Calculated properties

YPdCu<sub>4</sub> [R3m], on the lattice of YPdAu4 / DFT-r2SCAN / average DOS within approximately ±0.2 eV of the Fermi level 0.502 states/eV per atom
BaPdIn<sub>2</sub> [Cmcm] / DFT-r2SCAN / average DOS within approximately ±0.2 eV of the Fermi level 0.664 states/eV per atom
TiNbRu<sub>4</sub>Al<sub>2</sub> [Pmm2] / DFT-PBEsol / average DOS within approximately ±0.2 eV of the Fermi level 0.705 states/eV per atom / shear modulus (VRH average) 66.12 GPa / VRH-averaged elastic modulus E 179.6 GPa / Poisson's ratio (Hill) 0.358 / polycrystalline longitudinal sound velocity 5.881 km/s / transverse acoustic velocity v<sub>T</sub> in polycrystalline form 2.763 km/s
ScZr<sub>3</sub> [P-6m2] / LDA (VWN) / average DOS within approximately ±0.2 eV of the Fermi level 1.154 states/eV per atom / mean Fermi speed 2.245 10⁵ m/s
MgLaPdAg [R3m] / r²SCAN+D3(BJ) / average DOS within approximately ±0.2 eV of the Fermi level 0.532 states/eV per atom / mean Fermi speed 5.427 10⁵ m/s
V3Ni2 [I4/mmm], +1% uniaxial strain along [001] / BLYP / average DOS within approximately ±0.2 eV of the Fermi level 1.010 states/eV per atom / strain energy per atom 0.902 meV atom⁻¹ / stress along the uniaxial loading direction (positive for tension) 2.433 GPa
LaY2Cu [P4/mmm] / SCAN / average DOS within approximately ±0.2 eV of the Fermi level 1.215 states/eV per atom / mean Fermi speed 3.078 10⁵ m/s
TaCuGe<sub>2</sub> [P4/mmm] / DFT-PBEsol / average DOS within approximately ±0.2 eV of the Fermi level 0.510 states/eV per atom / mean Fermi speed 5.663 10⁵ m/s / shear modulus (VRH average) 25.15 GPa / VRH-averaged elastic modulus E 71.51 GPa / elastic stiffness coefficient c<sub>11</sub> 158.6 GPa / elastic stiffness coefficient c<sub>12</sub> 157.0 GPa
TiHfN2 [R-3m] / DFT (LDA) / average DOS within approximately ±0.2 eV of the Fermi level 0.376 states/eV per atom / mean Fermi speed 6.737 10⁵ m/s
YRu<sub>2</sub>In<sub>2</sub>C [P4/mmm] / DFT (LDA) / average DOS within approximately ±0.2 eV of the Fermi level 0.556 states/eV per atom
Ti<sub>2</sub>Ni<sub>3</sub>Al [P4/mmm], on the lattice of Ti2Ru3Al / BLYP / average DOS within approximately ±0.2 eV of the Fermi level 1.110 states/eV per atom
Y3RuAu2 [P4/mmm] / DFT-PBEsol / average DOS within approximately ±0.2 eV of the Fermi level 0.616 states/eV per atom / shear modulus (VRH average) 39.40 GPa / VRH-averaged elastic modulus E 105.1 GPa / elastic stiffness coefficient c<sub>11</sub> 160.1 GPa / elastic stiffness coefficient c<sub>12</sub> 73.65 GPa / elastic stiffness coefficient c<sub>13</sub> 80.97 GPa
TaW<sub>2</sub>CN<sub>2</sub> [Amm2] / LAK / average DOS within approximately ±0.2 eV of the Fermi level 0.348 states/eV per atom
CoAgInSe<sub>3</sub> [Cm] / optB86b-vdW (remark: not the ground state) / average DOS within approximately ±0.2 eV of the Fermi level 0.306 states/eV per atom / degree of spin polarisation around E<sub>F</sub> -44.05 % / highest spin moment of any atom 2.209 μB
Mo<sub>7</sub>Ag [P4/mmm] / LAK / average DOS within approximately ±0.2 eV of the Fermi level 0.792 states/eV per atom
Ti<sub>2</sub>ZrC<sub>3</sub> [Immm] / HISS / average DOS within approximately ±0.2 eV of the Fermi level 0.088 states/eV per atom
In<sub>2</sub>SnPb [I-4m2], +2% uniaxial strain along [010], other dimensions held / r²SCAN+rVV10 / average DOS within approximately ±0.2 eV of the Fermi level 0.515 states/eV per atom / strain energy per atom 2.045 meV atom⁻¹ / stress along the uniaxial loading direction (positive for tension) 1.104 GPa
Mg3Ti3In2 [Amm2] / BEEF-vdW / average DOS within approximately ±0.2 eV of the Fermi level 0.773 states/eV per atom
LiO2 [Immm] / DFT (LDA) / average DOS within approximately ±0.2 eV of the Fermi level 0.377 states/eV per atom
Hf<sub>4</sub>Ru [I4/m] / optPBE-vdW / average DOS within approximately ±0.2 eV of the Fermi level 1.116 states/eV per atom
CaLaRu<sub>2</sub>Sn<sub>2</sub> [P4mm], +3% biaxial strain in the (001) plane / r²SCAN+SOC / average DOS within approximately ±0.2 eV of the Fermi level 0.554 states/eV per atom / strain energy per atom 24.07 meV atom⁻¹ / direction-averaged in-plane stress σ<sub>ip</sub> (positive for tension) 5.078 GPa
LiZrSe<sub>2</sub> [P-3m1], -1.5% uniaxial strain along [0001] / DFT-PBEsol / average DOS within approximately ±0.2 eV of the Fermi level 0.392 states/eV per atom / mean Fermi speed 5.351 10⁵ m/s / strain energy per atom 1.171 meV atom⁻¹ / stress along the uniaxial loading direction (positive for tension) -1.269 GPa
Ta2Cu [P21/m] / DFT-PBEsol / average DOS within approximately ±0.2 eV of the Fermi level 0.938 states/eV per atom
Fe<sub>3</sub>NiB<sub>2</sub> [Fmm2] / DFT-HSE06 / average DOS within approximately ±0.2 eV of the Fermi level 0.299 states/eV per atom / degree of spin polarisation around E<sub>F</sub> -16.34 % / highest spin moment of any atom 3.067 μB